Computed values

rhombohedral La2NiAl6Si4 (space group R-3m, #166); r2SCAN meta-GGA; cell volume per atom: 20 Å3/atom
triclinic ZnGa3Al (space group P-1, #2); r2SCAN meta-GGA; cell volume per atom: 17 Å3/atom